Formula; Symmetry; Method; Number of 2p electrons per carbon atom in filled states; Occupied C 2p band centre relative to the VBM [eV]; Number of 1s electrons per hydrogen atom in filled states; Occupied H 1s band centre relative to the VBM [eV]; Number of 2p electrons per oxygen atom in filled states; Occupied O 2p band centre relative to the VBM [eV]
C18H14N4OS; P2_1; r2SCAN+rVV10; 2.7; -5.66; 0.7; -6.55; 4.6; -3.60